Simulation summary

glassy Fe<sub>71</sub>Nb<sub>17</sub>B<sub>12</sub> by r2SCAN (remark: a learned potential made the glass) => density 7.748 g/cm³, mean coordination 12.3, mean bond length 2.590 Å, formation energy 0.0837 eV/atom
amorphous Nb35Ti13Te52 oxide by r²SCAN with HSE06's shift (remark: a learned potential made the glass) => calculated Tauc gap 3.60 eV, refractive index at 633 nm 2.210